Calculated properties

LAK predicts that F on O's site in a stack of monoclinic HfO2(010) between TiN(001) electrodes with 3.7 more O per nm² (4.7 Å from the electrode's outer plane at interface 1, in the monoclinic HfO2, at a site bonded to 3 Hf, 9.4×10¹³ per cm²) (remark: one site in one model; the charge is unsure) has a defect charge q for the Fermi level at that of the electrode of 1 e.